Computed values

r²SCAN+rVV10 run on CuIn3P2S2 (space group P-4m2, no. 115) finished: density ρ = 4.78 g/cm3, energy relative to competing phases = 15 meV atom⁻¹, E_coh per atom = 3.64 eV/atom
DFT-r2SCAN run on Sr3OTe2 (space group Pnma, no. 62) finished: density ρ = 4.69 g/cm3, energy relative to competing phases = 51 meV atom⁻¹, E_coh per atom = 4.43 eV/atom
DFT-r2SCAN run on ZrFe4As2 (space group Pnnm, no. 58) finished: density ρ = 7.80 g/cm3, energy relative to competing phases = 64 meV atom⁻¹, E_coh per atom = 4.65 eV/atom, N(EF) = 0.43 per eV per atom
DFT (LDA) run on PrTiGe (space group P4/nmm, no. 129) finished: density ρ = 6.81 g/cm3, energy relative to competing phases = 21 meV atom⁻¹, N(EF) = 1.41 per eV per atom
DFT-r2SCAN run on YNi2Ge2 (space group I4/mmm, no. 139) finished: density ρ = 7.34 g/cm3, energy relative to competing phases = -44 meV atom⁻¹, E_coh per atom = 4.95 eV/atom, N(EF) = 0.61 per eV per atom
DFT-r2SCAN run on Na2ZnSi2O6 (space group Fdd2) finished: density ρ = 3.11 g/cm3, energy relative to competing phases = -3 meV atom⁻¹, E_coh per atom = 5.27 eV/atom [experiment: density 3.1 g/cm³ (zinc chkalovite)]
DFT-r2SCAN run on Y2OsGa3 (space group P63/mmc, no. 194) finished: density ρ = 8.63 g/cm3, energy relative to competing phases = 10 meV atom⁻¹, E_coh per atom = 4.80 eV/atom, N(EF) = 0.41 per eV per atom
DFT-r2SCAN run on SrIn2O4 (space group Pnma, no. 62) finished: density ρ = 6.81 g/cm3, energy relative to competing phases = -65 meV atom⁻¹, E_coh per atom = 4.79 eV/atom
r²SCAN+rVV10 run on Cd2Pb2Sb3P (space group C2, no. 5) finished: density ρ = 6.44 g/cm3, energy relative to competing phases = 142 meV atom⁻¹, E_coh per atom = 2.54 eV/atom, N(EF) = 0.04 per eV per atom
r²SCAN+rVV10 run on gray As (space group R-3m) finished: density ρ = 5.70 g/cm3, energy relative to competing phases = 0 meV atom⁻¹, E_coh per atom = 3.06 eV/atom, N(EF) = 0.08 per eV per atom [experiment: density 5.73 g/cm³ (gray arsenic (α)), cohesive energy 285.3 kJ/mol]
DFT-r2SCAN run on LaFeC2 (space group Amm2, no. 38) finished: density ρ = 6.37 g/cm3, energy relative to competing phases = 29 meV atom⁻¹, E_coh per atom = 6.17 eV/atom, N(EF) = 0.02 per eV per atom
DFT-r2SCAN run on LiTiCoSi (space group F-43m, no. 216) finished: density ρ = 5.08 g/cm3, energy relative to competing phases = -16 meV atom⁻¹, E_coh per atom = 4.50 eV/atom
r²SCAN+rVV10 run on 2H-MoS2 (space group P63/mmc) finished: density ρ = 4.86 g/cm3, energy relative to competing phases = 5 meV atom⁻¹, E_coh per atom = 5.04 eV/atom [experiment: density 5.06 g/cm³ (molybdenite), cohesive energy 5.13 eV per atom (heats of formation)]
DFT-r2SCAN run on rutile-type ZnF2 finished: density ρ = 4.96 g/cm3, energy relative to competing phases = -2559 meV atom⁻¹, E_coh per atom = 3.67 eV/atom [experiment: density 4.9 g/cm³ (tetragonal), cohesive energy 244.8 kcal/mol]
r²SCAN+rVV10 run on Ca3SiBr2 (space group Immm) finished: density ρ = 3.00 g/cm3, energy relative to competing phases = 18 meV atom⁻¹, E_coh per atom = 3.82 eV/atom
DFT-r2SCAN run on LaAuO2 (space group P63/mmc, no. 194) finished: density ρ = 7.88 g/cm3, energy relative to competing phases = 62 meV atom⁻¹, E_coh per atom = 5.63 eV/atom
DFT-r2SCAN run on BaSr2MgSi2O8 (space group P-3m1, no. 164) finished: density ρ = 4.71 g/cm3, energy relative to competing phases = -16 meV atom⁻¹, E_coh per atom = 6.08 eV/atom
r²SCAN+U run on Li2Fe5Si5O16 (space group P1) finished: density ρ = 3.22 g/cm3, energy relative to competing phases = 55 meV atom⁻¹
r²SCAN+rVV10 run on BeAl2SiN4 (space group I-42m, no. 121) finished: density ρ = 3.26 g/cm3, energy relative to competing phases = 50 meV atom⁻¹, E_coh per atom = 5.94 eV/atom
r²SCAN+rVV10 run on BaAgTeF (space group P4/nmm, no. 129) finished: density ρ = 6.65 g/cm3, energy relative to competing phases = -57 meV atom⁻¹, E_coh per atom = 4.41 eV/atom
DFT-r2SCAN run on Ni2MnTe3 (space group P63/mmc, no. 194) finished: density ρ = 7.43 g/cm3, energy relative to competing phases = 82 meV atom⁻¹, E_coh per atom = 3.48 eV/atom, N(EF) = 0.40 per eV per atom
r²SCAN+rVV10 run on Heusler ScPd2Sn finished: density ρ = 9.05 g/cm3, energy relative to competing phases = -43 meV atom⁻¹, E_coh per atom = 5.05 eV/atom, N(EF) = 0.42 per eV per atom
r²SCAN+U run on Mg3MnO4 (space group Cmmm, no. 65) finished: density ρ = 4.08 g/cm3, energy relative to competing phases = 21 meV atom⁻¹
r²SCAN+rVV10 run on LaBiF6 (space group Amm2, no. 38) finished: density ρ = 7.06 g/cm3, energy relative to competing phases = 25 meV atom⁻¹, E_coh per atom = 5.10 eV/atom
DFT-r2SCAN run on VAu2 (space group Immm) finished: density ρ = 14.76 g/cm3, energy relative to competing phases = -36 meV atom⁻¹, E_coh per atom = 4.01 eV/atom, N(EF) = 0.44 per eV per atom
DFT-r2SCAN run on MnFe2Co3 (space group P-3m1, no. 164) finished: density ρ = 8.27 g/cm3, energy relative to competing phases = 0 meV atom⁻¹, E_coh per atom = 4.68 eV/atom, N(EF) = 0.15 per eV per atom
r²SCAN+rVV10 run on Ag3SbTe3 (space group R-3, no. 148) finished: density ρ = 7.24 g/cm3, energy relative to competing phases = 36 meV atom⁻¹, E_coh per atom = 2.89 eV/atom
DFT-r2SCAN run on Zr3Pd4Sb4 (space group I-42m, no. 121) finished: density ρ = 7.81 g/cm3, energy relative to competing phases = -89 meV atom⁻¹, E_coh per atom = 4.79 eV/atom
DFT-r2SCAN run on TiNb2C3 (space group C2/m, no. 12) finished: density ρ = 6.85 g/cm3, energy relative to competing phases = -2 meV atom⁻¹, E_coh per atom = 7.51 eV/atom, N(EF) = 0.31 per eV per atom
DFT-r2SCAN run on SrLaZnRuO6 (space group Pc, no. 7) finished: density ρ = 6.56 g/cm3, energy relative to competing phases = -12 meV atom⁻¹, E_coh per atom = 5.44 eV/atom
DFT-r2SCAN run on NdMn7O12 (space group Im-3, no. 204) finished: density ρ = 5.82 g/cm3, energy relative to competing phases = 14 meV atom⁻¹, N(EF) = 0.16 per eV per atom
DFT-r2SCAN run on Y2ZrN3 (space group C2/m) finished: density ρ = 6.33 g/cm3, energy relative to competing phases = 3 meV atom⁻¹, E_coh per atom = 6.69 eV/atom, N(EF) = 0.18 per eV per atom